Calculated properties

Crystal; Case; Theory; Remark; Bader charge on the reacting W atom in the transition state [e]; Bader charge on the reacting C atom in the transition state [e]; Bader charge on the reacting H atom in the transition state [e]
bare W(110); "reaction Hf(NMe2)4 → C8H23HfN4* + H* (by C-H scission; Hf(NMe2)4 = tetrakis(dimethylamido)hafnium) at a full inhibitor layer of acetic acid (bound by AcOH → C2H3O2* + ½ H2; 7.4 per nm²), 1.48 nm² cell"; r2SCAN+rVV10; the inhibitors move aside, over an unknown barrier; 0.15; 0.55; -0.25